r²SCAN gives a (100) slab of S2Sc4Si (Cmcm) (outermost layer S2Sc4Si, subsurface S2Sc4Si) an out-of-plane displacement of outer scandium atoms (positive away from the slab centre) of -0.21 Å, an out-of-plane displacement of outer silicon atoms (positive away from the slab centre) of -0.03 Å and an out-of-plane displacement of outer sulfur atoms (positive away from the slab centre) of 0.06 Å. r2SCAN+U gives a (001) slab of CrF5Rb2 (Pnma) (outermost layer Rb, subsurface F) an out-of-plane displacement of outer rubidium atoms (positive away from the slab centre) of -0.13 Å. r2SCAN+rVV10 predicts that a (100) slab of Ba2FeS5Sb (Pnma) (outermost layer S, subsurface Sb) has an out-of-plane displacement of outer sulfur atoms (positive away from the slab centre) of -0.24 Å. r²SCAN gives a (110) slab of La3N11Si6 (P4bm) (outermost layer half a plane of La, subsurface 2 N) an out-of-plane displacement of outer lanthanum atoms (positive away from the slab centre) of -0.22 Å. r²SCAN predicts that a (100) slab of BaC2CaO6 (P2_1/m) (outermost layer O, subsurface 2 O) has an out-of-plane displacement of outer oxygen atoms (positive away from the slab centre) of -0.09 Å. r²SCAN predicts that the (0001) surface of Mg2Ni3Si (R-3m) (ending in half a plane of Si over Mg) has an out-of-plane displacement of outer silicon atoms (positive away from the slab centre) of -0.13 Å. r²SCAN gives a (100) slab of magnetite (Fe3O4) (Fd-3m) (outermost layer half a plane of Fe, subsurface Fe2O4) an out-of-plane displacement of outer iron atoms (positive away from the slab centre) of -0.89 Å. r²SCAN gives a (001) slab of Au2CaSi2 (I4/mmm) (outermost layer half a plane of Au, subsurface Si) an out-of-plane displacement of outer gold atoms (positive away from the slab centre) of -0.43 Å. r2SCAN+rVV10 gives a (100) slab of O6Sn3W (C2/c) (outermost layer 0.5 Sn (out of Sn2O), subsurface half a plane of O, half a plane of O, O, Sn1.5O (out of Sn2O) and SnW) an out-of-plane displacement of outer tin atoms (positive away from the slab centre) of -0.18 Å. r²SCAN predicts that a (011) slab of FeSiTi (Amm2) (outermost layer Ti, subsurface Si) has an out-of-plane displacement of outer titanium atoms (positive away from the slab centre) of -0.11 Å. r²SCAN gives the (01-1) surface of Ni8GeSi7 (P-1) (ending in Ni over Si, Si and Ni) an out-of-plane displacement of outer nickel atoms (positive away from the slab centre) of -0.40 Å. r2SCAN+rVV10 gives a (01-1) slab of C7H7LaN2O8 (P-1) (outermost layer O, subsurface H (out of HN), CH, O (out of HO), half a plane of C, CO, H (out of HO), N (out of HN), N and C) an out-of-plane displacement of outer oxygen atoms (positive away from the slab centre) of 0.04 Å. r2SCAN+rVV10 predicts that a (100) slab of BeHg2Te3 (Cmc2_1) (outermost layer Hg, subsurface Te) has an out-of-plane displacement of outer mercury atoms (positive away from the slab centre) of -0.55 Å. r²SCAN predicts that a (10-1) slab of O7SrV2Zn (P2_1/c) (outermost layer O, subsurface ZnO and VO) has an out-of-plane displacement of outer oxygen atoms (positive away from the slab centre) of -0.05 Å. r2SCAN+rVV10 predicts that a (011) slab of C28H26Mn2N4O10 (P-1) (outermost layer H (out of CH), subsurface 2 H (out of C3H3O), 2 H, half a plane of C, C3HO (out of C3H3O), H, C (out of CH) and CHNO) has an out-of-plane displacement of outer hydrogen atoms (positive away from the slab centre) of 0.01 Å. r²SCAN gives the (101) surface of Cu2FeSiSe4 (I-42m) (ending in half a plane of Fe over Se) an out-of-plane displacement of outer iron atoms (positive away from the slab centre) of -2.29 Å. r²SCAN gives a (100) slab of AlCa2Pd2 (C2/c) (outermost layer Ca, subsurface Pd) an out-of-plane displacement of outer calcium atoms (positive away from the slab centre) of 0.13 Å. r2SCAN+rVV10 predicts that a (011) slab of C16H14FeN6S4 (P-1) (outermost layer S, subsurface C, H, HS, H, N, C, C2H, H, N and C4H) has an out-of-plane displacement of outer sulfur atoms (positive away from the slab centre) of -0.19 Å. r²SCAN gives a (010) slab of HgS3Zn2 (Fdd2) (outermost layer HgZnS2, subsurface S) an out-of-plane displacement of outer mercury atoms (positive away from the slab centre) of -0.36 Å and an out-of-plane displacement of outer zinc atoms (positive away from the slab centre) of -0.54 Å. r2SCAN+rVV10 gives a (101) slab of In2SeSn (I-42d) (outermost layer half a plane of In, subsurface Se, In and Sn) an out-of-plane displacement of outer indium atoms (positive away from the slab centre) of -0.53 Å. r²SCAN predicts that a (001) slab of SeZr3 (P4_2/n) (outermost layer Zr (out of ZrSe), subsurface Se (out of ZrSe) and Zr) has an out-of-plane displacement of outer zirconium atoms (positive away from the slab centre) of -0.37 Å. r²SCAN predicts that a (001) slab of P7Sr (P2_1/c) (outermost layer P, subsurface P, P, P, P and P) has an out-of-plane displacement of outer phosphorus atoms (positive away from the slab centre) of -1.58 Å. r²SCAN gives a (10-10) slab of La4MnOS6 (P6_3mc) (outermost layer half a plane of Mn, subsurface S) an out-of-plane displacement of outer manganese atoms (positive away from the slab centre) of -0.43 Å. r²SCAN gives a (110) slab of alpha-Mg2O7P2 (outermost layer O, subsurface 3 O) an out-of-plane displacement of outer oxygen atoms (positive away from the slab centre) of -0.48 Å.